Task: estimate the HSE06-D3(BJ)//r2SCAN+rVV10 result for the etch step (*O)2SiF2 + HCl(g) → (*O)SiClF2 + *OH (HCl breaking the Si-O back bond) on α-quartz SiO2(0001) with 9.7 Q2 silanols (OH groups) per nm² (periodic surface cell, 1.44 nm² in area) (remark: r2SCAN+rVV10 missed its lab check on barriers; a higher saddle may lie on the way; the saddle covers only a later part of the step).
Answer: activation barrier (from the adsorbed state) 1.67 eV and transition-state energy (relative to the separated reactants) 1.15 eV

Task: estimate the scalar-relativistic Hartree-Fock result for a single gas-phase pair of neutral Li and Ir atoms (lowest electronic state found, head-on collision, vs. center-of-mass energy) (remark: not checked against measurements).
Answer: distance of closest approach (at 300 eV) 0.537 Å, distance of closest approach (at 1000 eV) 0.3534 Å and distance of closest approach (at 3000 eV) 0.2214 Å

Task: estimate the RPBE ΔSCF on r2SCAN+rVV10 geometries result for an N atom (bonded to 2 N, and to Ti of the surface) of intact adsorbed benzotriazole on clean TiN(100) (coverage = 0.86/nm2) (remark: not checked against measurements).
Answer: core-level N 1s binding-energy shift (relative to N bonded to 2 N in gaseous benzotriazole, after adding the adsorbate-free surface's work function) -3.72 eV

Q: What does r2SCAN+rVV10//rev-vdW-DF2 give for the reaction TiI4* + SiH3* → TiI3* + SiH3I* on Si-terminated TiSi(210) (axes b < c < a) (remark: the same calculation in rev-vdW-DF2 missed its lab check; close to its periodic image, so may depend on the cell's size)?
A: The activation barrier from the separately adsorbed reactants is 0.49 eV.

Task: estimate the rev-vdW-DF2 result for the reaction Mo(PhMe)2(g) + 3 H2(g) → Mo(s) + PhMe(g) + 7/2 C2H4(g) (remark: this method missed its lab check, putting depositions too far uphill).
Answer: electronic reaction energy 0.00 eV, reaction free energy with each gas at 1 bar (200 °C) -0.78 eV, reaction free energy with each gas at 1 bar (300 °C) -1.02 eV and reaction free energy with each gas at 1 bar (400 °C) -1.24 eV

Task: estimate the HSE06 ΔSCF on r2SCAN+rVV10 geometries result for an Al atom (in C2H6Al; bonded to 2 C, and to Ge of the surface) of reacted AlMe3 (split into C2H6Al (on Ge) and CH3 (on Ge)) on bare Ge(100), with buckled dimers (p(2×2)) (coverage 0.78 per nm²) (remark: its lab check passed, but had no case like this; its calibration, in a metal, may not carry over; other products may be lower).
Answer: core-level Al 2p3/2 binding energy (from the vacuum level of the adsorbate-free surface, calibrated to one measured line) 77.91 eV

Task: estimate the scalar-relativistic r2SCAN result for a single gas-phase pair of neutral Ba and Hf atoms (Φ = V/VC, with VC the bare-nucleus Coulomb repulsion, lowest electronic state found) (remark: not checked against measurements).
Answer: screening function (0.9 Å apart) 0.00742 and screening function (1 Å apart) 0.00528

Task: estimate the r2SCAN+rVV10 result for wurtzite-type Al0.75Sc0.25N with gallium substituted on 16.7% of the cation sites ((0001) film, equibiaxial strain +1%, one SQS realization, cell contents Al28Sc12Ga8N48) (remark: this method missed its lab check).
Answer: optical permittivity perpendicular to c 5.00 and optical permittivity along c 5.21

Q: What does PBE0-D3(BJ)//ωB97X-D3(BJ) give for the gas-phase dissociative electron attachment e⁻ + SnH2Ph → SnH2 + Ph⁻ (remark: not checked against measurements)?
A: The thermochemical threshold energy at 0 K is 1.25 eV.

Task: estimate the r2SCAN + transition-state theory result for an O vacancy in amorphous InGaZnO4 of low density (4.75 g/cm³) (168-atom sample no. 4) (remark: a learned potential made the glass; not checked against measurements; corrected for the glass's own relaxation).
Answer: log10 of the defect's diffusivity in cm²/s (charge +2, at 100 °C) -18.8, log10 of the defect's diffusivity in cm²/s (charge +2, at 200 °C) -15.0, log10 of the defect's diffusivity in cm²/s (charge +2, at 300 °C) -12.6 and log10 of the defect's diffusivity in cm²/s (charge +2, at 400 °C) -10.9

Q: What does RPBE on r2SCAN geometries give for 1/2[1-10](110) slip in silver in No. 225 (remark: not checked against measurements)?
A: The unstable stacking fault energy (relaxed only along the normal) is 343 mJ/m².

Task: estimate the r2SCAN on r2SCAN+rVV10 geometries result for intact adsorbed RuCp2 on bare β-Si3N4(0001) (coverage 0.67 per nm²) (remark: the surface is metastable, as it has a lower form; partly dissociated, with a bond stretched by over 18%).
Answer: shift of the vacuum level by the adsorbate (relative to the adsorbate-free surface) -1.80 eV

Task: estimate the PBEsol ΔSCF on r2SCAN+rVV10 geometries result for a C atom (in C2H6AlO; bonded to 2 H, C and Al) of the adsorbed product of the step O-AlEt2* + H2O → O-AlEt(OH)* + C2H6 (earlier: AlEt3 monomer binds at O-H and loses Et as C2H6) on hydroxylated α-Al2O3(0001) (15.3 bridging OH/nm²) (coverage = 0.73/nm2) (remark: not checked against measurements; the product may have lower forms).
Answer: core-level C 1s binding-energy shift (relative to C bonded to 2 H, C and Al in gaseous AlEt3) -1.49 eV

Task: estimate the transition-state theory on HSE06-D3(BJ)//r2SCAN+rVV10 result for the reaction O-H* + Hf(MeCp)2Me(OMe) → O-Hf(MeCp)2(OMe)* + CH4 (Hf(MeCp)2Me(OMe) = methoxo(methyl)bis(methylcyclopentadienyl)hafnium) on amorphous Ta2O5 surface bearing 4.7 OH groups per nm² (surface cell area 1.27 nm², p = 10 Pa) (remark: r2SCAN+rVV10 missed its lab check on sticking probabilities; one patch of a glass that a learned potential made; the adsorbed molecule has a nearly broken bond; the slab has a lower form).
Answer: Arrhenius activation energy of the reaction from the adsorbed state (250 °C) 0.59 eV and log10 of the rate constant of the reaction from the adsorbed state in s⁻¹ (250 °C) 6.8

Task: estimate the rev-vdW-DF2 result for HfCl4 adsorbed on the bare (111) facet of Ni (intact molecule, surface coverage 1.20 nm^-2) (remark: the same calculation in r2SCAN+rVV10 missed its lab check).
Answer: adsorption energy (negative if bound) -1.73 eV

Task: estimate the r2SCAN-D4//ωB97X-D3(BJ) result for gaseous GeH3I (name: iodogermane) (remark: not checked against measurements).
Answer: adiabatic ionization energy 9.28 eV and adiabatic electron affinity 0.83 eV

Q: What does r2SCAN+rVV10//rev-vdW-DF2 give for *CH3CH2CH2CH2 → *CH3CH2CHCH2 + *H over Ru(10-15) (remark: not checked against measurements)?
A: The reaction energy (each species adsorbed separately) is -0.74 eV.

Q: What does r2SCAN+rVV10 give for the etch reaction ZnCl2(s) + 2 HNMe2(g) → Zn(NMe2)2(g) + 2 HCl(g) of bulk ZnCl2 in Pna21?
A: The overall reaction energy per atom removed is 4.17 eV.

Task: estimate the LAK + defect scattering theory result for oxygen displaced off-center from the rhodium lattice site in rhodium silicide in No. 198 (remark: not checked against measurements; only the initial slope, as a whole at.% may add far less).
Answer: residual resistivity in the dilute limit 385 μΩ cm per at.%

Task: estimate the DFT (LDA) result for perovskite-type SrTiO3 in which barium replaces 4 of the strontium atoms in 8 formula units (one quasi-random cell, (001) film at +3% biaxial strain, space group Ama2, pseudocubic axes a ≤ b) (remark: not checked against measurements; for one orientation of the dopants; the cell is polar, so this may be a frozen ferroelectric's response; omits the quantum motion that keeps real SrTiO3 non-polar; includes local shifts around the defects).
Answer: ionic polarization from formal charges 30.2 μC/cm²

Task: estimate the CCSD(T)-corrected RPA+rSE//r2SCAN+rVV10 result for CF2 adsorbed on bare Si(100), with buckled dimers (p(2×2)) (coverage 0.85 per nm², intact) (remark: not checked against measurements).
Answer: adsorption energy (negative if bound) -2.43 eV

Task: estimate the ωB97M-V/C-PCM//B3LYP-D4 result for the aqueous cleavage of the Si-N bond of SiF3-NHSiH3 (a cluster model of silicon nitride) by acid hydrolysis with H3O⁺ (3 further explicit waters, etchant at 1 mol/L, associative path) (remark: this method missed its lab check; no saddle was found, so a constrained structure stands in for it; probably too high, as the hydronium must stay beside the bond).
Answer: Gibbs energy of the third transition state relative to the separated reactants (Si-N breaks, 25 °C) 44.3 kJ/mol

Task: estimate the r2SCAN+rVV10 on rescaled rev-vdW-DF2 geometries result for Zn in place of one Si atom 0.6 Å below the Co/Si-terminated CoSi(100) surface (remark: the same calculation in rev-vdW-DF2 missed its lab check on pure metals; the slab may have a lower magnetic state).
Answer: segregation energy (from the like site 4.4 Å deep, negative if this site is favored) -0.13 eV

Task: estimate the DFT-r2SCAN result for S substituting for Si at the Σ5 (210)[001] symmetric tilt grain boundary in fluorite NiSi2 (substituting on the most compressed Si site, one solute atom per 1.30 nm²) (remark: not checked against measurements).
Answer: segregation energy from a substitutional site in bulk NiSi2 (negative if bound) -0.08 eV

Task: estimate the r2SCAN+rVV10 result for the reaction O-H* + MoO2Cl2 → O-MoO2Cl* + HCl at a full inhibitor layer of butanethiol (bound by BuSH + OH* → C4H9S* + H2O; 3.3 per nm²) on amorphous HfO2 surface bearing 6.7 OH groups per nm² (1.19 nm² of surface per supercell) (remark: not checked against measurements; one patch of a glass that a learned potential made; the top may be a constrained point on the way into the layer).
Answer: transition-state energy (relative to the separated reactants) -0.27 eV and shift of the transition-state energy by the inhibitor (inhibited less uninhibited surface, each at its best site) 0.84 eV

Q: What does r2SCAN+rVV10 give for the reaction Si-O + H2O → Si-OH + H-O of one molecule with one Si-O bond in amorphous Zn2SiO4 (at one 1.65 Å bond picked as typical, with the attacked Si bonded to 4 O, and the leaving O to 1 Si and 2 Zn at angles of 117° and 134° to the bond, at the transition state) (remark: a learned potential made the glass; other bonds change too; the highest of 2 saddles)?
A: The distance from the attacked Si to the leaving O is 1.91 Å, the distance from the attacked Si to the molecule's O is 2.15 Å, the distance from the molecule's O to the transferred H is 2.55 Å and the distance from the leaving O to the transferred H is 0.99 Å.

Task: estimate the DFT-PBEsol result for CaPd5 in P6/mmm (r2SCAN structure).
Answer: mean Fermi velocity 4.63 ×10⁵ m/s

Task: estimate the DFT-r2SCAN result for interstitial H in amorphous In-Ga-Zn-O with an In:Ga:Zn atomic ratio of 1:1:2 (avg. over O sites with 2 O–In, 1 O–Ga and 1 O–Zn bonds) (remark: a learned potential made the glass; not checked against measurements).
Answer: energy relative to the average O site (charge +1) 0.20 eV

Q: What does binary-encounter-Bethe (BEB) theory on Hartree-Fock orbitals with an ωB97M-V threshold give for gaseous FeF2(CO) (name: carbonyldifluoroiron) (remark: not checked against measurements; Hartree-Fock's electronic state may differ from DFT's)?
A: The peak total electron-impact ionization cross section is 7.23 Å² and the electron energy at the peak of the ionization cross section is 120 eV.

Task: estimate the PBE0-D3(BJ) result for the gas-phase reaction Cu(EtCp) → Cu + EtCp (remark: not checked against measurements).
Answer: bond dissociation enthalpy at 298 K 197.0 kJ/mol and reaction entropy at 298 K and 1 bar 130 J/(mol K)

Q: What does rev-vdW-DF2 give for AlCl3F(a) → AlCl3(a) + F(a) on the Al-terminated (110) face of Al3Ti (remark: this method missed its lab check)?
A: The activation barrier from the adsorbed reactant is 0.25 eV.

Q: What does TASK give for missing O atom near the interface of amorphous Al2O3 with amorphous InGaZnO4 (site in the amorphous Al2O3 film, 3.1 Å off interface 2, CN = 3 (Al)) (remark: one site in one model; one charge is only metastable; the same calculation in HSE06 missed its lab check)?
A: The transition level above valence band of amorphous InGaZnO4 (+1/0) is 3.06 eV.